We ran rev-vdW-DF2 on Y3AsS2 (space group P-3m1) and found that its formation energy is -2.06 eV per atom.

When TaTl3S4 (space group No. 217) is calculated with PBEsol, the formation energy is -0.64 eV per atom.

We ran PET-OMAD-S (machine-learned potential) on GaIn3N4 (space group No. 215) and found that its formation energy is -0.13 eV per atom.

We ran MACE-MPA-0 (machine-learned potential) on Cu2ZnSnS2Te2 (space group Fmm2) and found that its formation energy is -0.32 eV per atom.

When AlSrBaGe (space group No. 38) is calculated with PET-OMat-S (machine-learned potential), the formation energy is -0.42 eV per atom.

When Mn5Cu (space group Cmmm) is calculated with SevenNet-0 (machine-learned potential) (remark: doubtful: it relaxed to a cell whose proportions differ from the given one's by over 8%), the formation energy is 0.22 eV per atom.

When BeLi2Cl4 (space group I-42m) is calculated with r2SCAN, the formation energy is -1.90 eV per atom. Experiment gives BeLi2Cl4 (phase not stated) a formation enthalpy of -1320 kJ/mol, or -1.9544 eV/atom (298 K).

We ran PET-MAD-S 1.6 (machine-learned potential) on MoTi5 (space group No. 123) and found that its formation energy is 0.01 eV per atom.

We ran PBEsol on CuYTe2 (space group I-42d) and found that its formation energy is -0.63 eV per atom.

We ran AM05 on InHg2KSe4 (space group No. 23) and found that its formation energy is -0.55 eV per atom.

We ran PET-MAD-S 1.6 (machine-learned potential) on ZrNbAl2Ga2 (space group Imm2) and found that its formation energy is -0.46 eV per atom.

When MgAg2GeSeTe3 (space group No. 8) is calculated with OFR2 (remark: doubtful: it includes the strain energy of another functional's geometry), the formation energy is -0.30 eV per atom.

We ran HSE06+D3(BJ) on NbO2 (space group No. 194) and found that its formation energy is -2.18 eV per atom. In experiments on NbO2 (I41/a), the formation enthalpy is -796.2 kJ/mol (298 K).

We ran PET-MAD-S 1.6 (machine-learned potential) on In5GaP6 (space group C222) and found that its formation energy is -0.39 eV per atom.

When IrCa2B (space group No. 160) is calculated with LDA (remark: doubtful: it includes the strain energy of another functional's geometry), the formation energy is -0.42 eV per atom.

We ran r2SCAN on La5Nb2O12 (space group C2/m) and found that its formation energy is -3.52 eV per atom.